First-principles data

SiMe3Cl adsorbed on bare Cu(111), coverage 1.14 per nm², intact by r2SCAN+rVV10 => Q_Bader(adsorbate), net -0.01 e, adsorbate-induced work-function shift, Δφ -1.16 eV
an O vacancy with added Cl near the interface of amorphous SiO2 on amorphous InGaZnO4 (model 2), 1.7 Å into the amorphous SiO2 from interface 1 by DFT-r2SCAN (remark: one site in one model; includes a wider rearrangement of the stack; a nearby site is lower; a lower state of another sort isn't counted; not checked against measurements) => ΔE_pass relative to Cl2 molecules, EF at mid-gap of a-InGaZnO4 (negative = exothermic) -2.53 eV, passivation reaction energy at the midgap Fermi level of amorphous InGaZnO4, HCl consumed and 1/2 H2 formed (negative if exothermic) -1.56 eV
substitutional Hf on the Ga site at the 180° domain wall lying in the (21-30) plane of wurtzite GaN, an IDB* with a kink every 2½ cells, whose step moves those kinks, charge +1, one defect per 87 Å² of wall by PBEsol on r2SCAN+rVV10 geometries (remark: not checked against measurements; uncorrected for its images' field, which can attract the wall) => activation energy of the single wall step that crosses the defect, taken in the easier direction 0.770 eV, migration barrier for the domain-wall step through the defect, harder direction 0.774 eV, overall migration barrier of the domain wall past the defect in the easier direction 1.220 eV, overall migration barrier of the domain wall past the defect in the harder direction 1.243 eV
elementary step CH3N(CH2)CH2CHN(C)CH3* → CH3N(C)CHCH2N(CH2)CH2* + H* at the Al/Co-terminated (110) surface of CoAl by rev-vdW-DF2 (remark: not checked against measurements) => reaction energy relative to isolated adsorbed species, without coadsorbate interactions -0.25 eV